amorphous InGaZnO4 with a low mass density of 5.24 g cm⁻³, In atom (bonded to 6 O; 3.86 Å from the defect) at an O vacancy holding one H (charge -1; as H on metal; the missing O was bonded to 2 In and 1 Ga; nearest metals Ga at 1.8 Å, In at 2.2 Å, In at 2.5 Å, Ga at 3.2 Å and In at 3.5 Å) / HSE06 on r2SCAN geometries (remark: such values missed their lab check, which had only other elements; a learned potential made the glass; metals trap two of the electrons, and in HSE06 such forms are almost never as stable as charge +1; includes a lasting rearrangement of the glass) / quadrupole coupling constant C_Q of ¹¹⁵In: -151 MHz